First-principles data

Within HSE06, Ni2GaSbO6 in R3 is found to have an electronic permittivity of 4.23, a refractive index of 2.06, a birefringence of 0.014, a reflectance below the gap of 0.120 and an electronic polarisability of 12.8 Å³ per formula unit.